According to r2SCAN, VNiPt2 in Pmmn has a density of 15.50 g/cm³, a cohesive energy of 5.67 eV/atom and a states at Fermi level of 0.627 per eV per atom.

At the r2SCAN level, NaMgScTeSe2 in R3m shows a density of 4.02 g/cm³, an energy above competing phases of 33 meV/atom and a cohesive energy of 3.91 eV/atom.

According to r2SCAN, Fe3Co2Ga3 in Cmmm has a density of 8.53 g/cm³, an energy above competing phases of 111 meV/atom, a cohesive energy of 4.06 eV/atom and a states at Fermi level of 0.62 per eV per atom.

According to r2SCAN, BeW6O12 in R3 has a density of 9.35 g/cm³, an energy above competing phases of 19 meV/atom and a cohesive energy of 6.63 eV/atom.

At the rev-vdW-DF2 level, ScZr2N2S2 in R-3m shows a density of 4.85 g/cm³, an energy above competing phases of 73 meV/atom and a states at Fermi level of 0.29 per eV per atom.

According to r2SCAN, CaPt2Be2 in I4/mmm has a density of 9.56 g/cm³, a cohesive energy of 5.00 eV/atom and a states at Fermi level of 0.155 per eV per atom.

According to r2SCAN+rVV10, ordered Mg0.5Zn0.5Se in R3m has a density of 4.25 g/cm³, an energy above competing phases of 25 meV/atom and a cohesive energy of 3.35 eV/atom.

At the r2SCAN level, HgIn2Te4 in R3 shows a density of 5.74 g/cm³, an energy above competing phases of 11 meV/atom and a cohesive energy of 2.45 eV/atom. Experimentally, HgIn2Te4 (defect chalcopyrite, I-4) has a density of 6.3 g/cm³ (structure assignment marked uncertain).

According to r2SCAN, SrBi2Ti2Nb2O12 in P-4m2 has a density of 6.62 g/cm³, an energy above competing phases of 220 meV/atom, a cohesive energy of 5.85 eV/atom and a states at Fermi level of 0.45 per eV per atom.

According to r2SCAN, K4SnSi7As12 in C2/c has a density of 3.63 g/cm³, an energy above competing phases of 4 meV/atom and a cohesive energy of 3.42 eV/atom.

According to r2SCAN+U, CoVO4 in P2/c has a density of 5.33 g/cm³ and an energy above competing phases of 73 meV/atom.

At the r2SCAN+rVV10 level, MgAgSn in F-43m shows a density of 6.21 g/cm³, an energy above competing phases of -12 meV/atom, a cohesive energy of 2.95 eV/atom and a states at Fermi level of 0.33 per eV per atom.

According to r2SCAN, aluminum monoxycarbide in Pmc21 has a density of 3.07 g/cm³, an energy above competing phases of 74 meV/atom and a cohesive energy of 5.84 eV/atom. Measurements on Al2CO (wurtzite type, P63mc) find a density of 3.09 g/cm³ (X-ray density, x-ray diffraction).

According to r2SCAN, sodium iodate in Pnma has a density of 4.45 g/cm³, an energy above competing phases of -95 meV/atom and a cohesive energy of 3.13 eV/atom. Measurements on it find a density of 4.3 g/cm³.

At the vdW-DF3-opt2 level, Na4Bi3 in Immm shows a density of 6.04 g/cm³, an energy above competing phases of 26 meV/atom and a states at Fermi level of 0.36 per eV per atom.

At the r2SCAN level, Ta2Mo4C3N3 in Cm shows a density of 10.92 g/cm³, an energy above competing phases of 10 meV/atom, a cohesive energy of 6.94 eV/atom and a states at Fermi level of 0.13 per eV per atom.

According to r2SCAN, LiFe3AlSi3N8 in P-4 has a density of 4.05 g/cm³, an energy above competing phases of 93 meV/atom, a cohesive energy of 5.31 eV/atom and a states at Fermi level of 0.51 per eV per atom.

At the r2SCAN level, Sc4Ga4Ti8TaNb3Sb4O48 in Cm shows a density of 5.34 g/cm³, an energy above competing phases of 37 meV/atom and a cohesive energy of 6.12 eV/atom.

At the r2SCAN level, KGa(PO4)F in Pna21 shows a density of 3.53 g/cm³, an energy above competing phases of -37 meV/atom and a cohesive energy of 4.97 eV/atom.

At the r2SCAN level, Hf2TeSe2S in P2/m shows a density of 6.64 g/cm³ and an energy above competing phases of 13 meV/atom.

At the r2SCAN+rVV10 level, CuPt-ordered In0.5Ga0.5Sb in R3m shows a density of 5.63 g/cm³, an energy above competing phases of 24 meV/atom and a cohesive energy of 3.00 eV/atom.

According to r2SCAN+rVV10, Nb2O3F3 in C2/c has a density of 3.89 g/cm³, an energy above competing phases of -5 meV/atom, a cohesive energy of 6.24 eV/atom and a states at Fermi level of 0.35 per eV per atom.

According to r2SCAN, TaMo2S6 in Cmcm has a density of 5.42 g/cm³, an energy above competing phases of 11 meV/atom, a cohesive energy of 5.15 eV/atom and a states at Fermi level of 0.37 per eV per atom.

At the r2SCAN level, LaSeS in P21/c shows a density of 5.62 g/cm³, an energy above competing phases of -15 meV/atom and a cohesive energy of 5.24 eV/atom.